Calculated properties

Compound & Case & Method & IAO partial charge of Cu [e] & IAO fragment charge averaged over the NH3 ligands [e] & net IAO charge on the coordinated water molecule [e] & IAO partial charge of the most positively charged hydrogen atom [e] & Integrated spin density on Cu \\
\hline
[Cu(NH₃)₅(H₂O)]³⁺ in aqueous solution & octahedral structure, 2S + 1 = 3 & ωB97M-V/SMD//B3LYP-D4 with no outer waters & 1.63 & 0.25 & 0.12 & 0.442 & 0.97 \\